Crystal; Case; Functional; Remark; Result
Si(111), with one H on each top Si atom, then modified (H replaced by I: 2.6 per nm²); recoil ejection of SiI from the surface, kick along the outward normal to the group SiI as a whole, which has 3 Si-Si bonds to the surface and whose Si lies 2.48 Å below the highest atom, 1.15 nm² cell at 0 K; r2SCAN molecular dynamics; not checked against measurements; "estimated residual outward kinetic energy of Si after escape, for a recoil energy of 29.13 eV 0.12 eV; estimated final outward KE of escaped SiI following a recoil of 34.33 eV 24.54 eV"
β-phase Si3N4(0001) carrying 6.0 NH2 and 6.0 NH per nm², subsequently modified by 0.7 added HCl per nm²; recoil ejection of Si(NH3) from the surface, kick along the outward normal to the group Si(NH3) as a whole, which has 3 Si-N bonds to the surface and whose Si lies 2.70 Å below the highest atom, 1.50 nm² cell at 0 K; r2SCAN molecular dynamics; not checked against measurements; "estimated residual outward kinetic energy of Si after escape, for a recoil energy of 33.18 eV 1.34 eV; estimated residual outward kinetic energy of Si after escape, for a recoil energy of 35.01 eV 3.32 eV"